DFT results

Within HSE06, LaTaAs (No. 129) (remark: doubtful) is found to have a density of electronic states g(E) within roughly 0.2 eV on either side of the Fermi level of 0.696 states/eV per atom.
Within AM05, MgGeN2 (R3m) is found to have an elastic stiffness coefficient c$_{44}$ of 47.69 GPa, a Poisson's ratio from the Hill-averaged bulk and shear moduli of 0.282, a longitudinal wave velocity of the polycrystalline aggregate of 7.075 km/s, a S-wave velocity of the polycrystalline material of 3.896 km/s and a θ$_{D}$^el of 560.4 K.
Within r2SCAN, VMo (No. 129) (superlattice with 4/4 periodicity) is found to have a ρ$_{ab}$ (phonon-limited, 300 K) of 11.76 micro-ohm cm, a phonon-induced electrical resistivity in the c direction at 300 K of 17.97 micro-ohm cm, an EPC constant λ of 0.592 and a 300 K electron mean free path of 6.579 nm.
Within PBEsol, In$_{6}$AlAs$_{6}$Sb (No. 160) is found to have a bulk modulus K of 55 GPa.
Y$_{2}$Ta$_{2}$GeSi (No. 99) was studied in r2SCAN (remark: doubtful), where its intraband plasma energy for polarisation parallel to the basal plane equals 2.945 eV.
Within HSE06, Hf$_{4}$Ti$_{4}$BiAsSb$_{2}$ (No. 38) is found to have a calculated band gap E$_{g}$ of 0.00 eV.
Within LDA, HfSnO$_{4}$ (No. 141) (remark: doubtful: it includes the strain energy of another functional's geometry) is found to have a ΔE$_{f}$ of -2.75 eV/atom.
Within LC-ωPBE, LiNbPtCd (F-43m) (remark: without LO-TO splitting) is found to have a highest-frequency Γ mode without LO–TO splitting of 432 cm^-1.
ordered In$_{0.5}$Ga$_{0.5}$S (No. 160) (uniaxial strain ∥ [0001]: +0.5%) was studied in PET-OMat-S+D3(BJ) (machine-learned potential), where its frequency of the lowest Γ-point optical mode (negative values denote imaginary frequencies) equals 22.30 cm^-1.
Fe$_{4}$As$_{3}$PTe$_{4}$ (No. 1) was studied in r2SCAN (remark: doubtful), where its m$_{h}$* (harmonic average over directions) equals 1.136 mₑ.
GaAl$_{2}$Bi$_{3}$ (No. 31) was studied in PET-OMat-S (machine-learned potential) (remark: metallic, and in good metals electrons carry most of the heat; the lattice part leaves out scattering by electrons, so may be too high), where its frequency of the lowest Γ-point optical mode (negative values denote imaginary frequencies) equals 29.82 cm^-1, its Tr(κ$_{L}$)/3 at 300 K equals 10.28 W/(m·K) and its κ$_{l}$,avg (300 K, no isotope scattering) equals 10.29 W/(m·K).
Within PET-MAD-S 1.6 (machine-learned potential), Mg6S2Te3Se (Cm) is found to have an isotropic shear modulus μ (Hill approximation) of 16.55 GPa, an aggregate Young's modulus Y (VRH) of 44.00 GPa, a Poisson's ratio from the Hill-averaged bulk and shear moduli of 0.330, a longitudinal wave velocity of the polycrystalline aggregate of 4.466 km/s, a S-wave velocity of the polycrystalline material of 2.251 km/s and a θ$_{D}$^el of 246.1 K.
Within LDA, PbHgS2 (Pmc21) is found to have a CBM effective mass of 0.50 mₑ.
Sc$_{6}$Sn$_{2}$SiTe$_{3}$ (No. 12) (pressure: 1 GPa) was studied in HSE06, where its density of electronic states g(E) within roughly 0.4 eV on either side of the Fermi level equals 0.166 states/eV per atom.
Within CHGNet 0.3.0 (machine-learned potential), PdIn (No. 198) is found to have an atomic volume of 18.6 Å³/atom.
Within PBEsol, Cs2AuH5 (I4mm) is found to have an elastic stiffness coefficient c$_{13}$ of 9.00 GPa, an elastic stiffness coefficient c$_{33}$ of 18.44 GPa, an elastic stiffness coefficient c$_{44}$ of 5.28 GPa, a Poisson's ratio from the Hill-averaged bulk and shear moduli of 0.312, a longitudinal wave velocity of the polycrystalline aggregate of 2.063 km/s and a S-wave velocity of the polycrystalline material of 1.079 km/s.
Within PBEsol, Lu2S2Te (P-3m1) is found to have a Δn (n$_{e}$ − n$_{o}$) of -0.017.
Within PBEsol, Cr4N (Cmmm) (remark: without LO-TO splitting) is found to have a highest-frequency Γ mode without LO–TO splitting of 660 cm^-1.
YNi$_{2}$Zn$_{3}$ (No. 191) was studied in r2SCAN, where its atomic volume equals 15.0 Å³/atom.
CdMg$_{4}$SSe$_{4}$ (No. 119) was studied in PBEsol, where its frequency of the lowest Γ-point optical mode (negative values denote imaginary frequencies) equals 40.88 cm^-1, its ε$_{∞}$ (isotropic average) equals 5.094, its polarization-averaged long-wavelength refractive index equals 2.257 and its Δn (n$_{e}$ − n$_{o}$) equals -0.018.
Within r2SCAN, Sr$_{2}$Sc$_{2}$O$_{5}$ (No. 12) is found to have a frequency of the lowest Γ-point optical mode (negative values denote imaginary frequencies) of 113.8 cm^-1, a Tr(κ$_{L}$)/3 at 300 K of 5.467 W/(m·K) and a κ$_{l}$,avg (300 K, no isotope scattering) of 5.473 W/(m·K).
ordered In$_{0.2}$Ga$_{0.8}$P (No. 160) was studied in HSE06, where its calculated band gap E$_{g}$ equals 2.02 eV.
Ca$_{2}$AuZn$_{2}$ (No. 71) was studied in HSE06 (remark: without LO-TO splitting), where its highest-frequency Γ mode without LO–TO splitting equals 204 cm^-1.
Within MACE-MPA-0 (machine-learned potential), HfRuCuSi$_{2}$ (No. 119) (under biaxial strain of +2.25% in the (001) plane, other dimensions fixed) is found to have a strain energy of 15.63 meV/atom and a direction-averaged in-plane stress σ$_{ip}$ (positive for tension) of 7.073 GPa.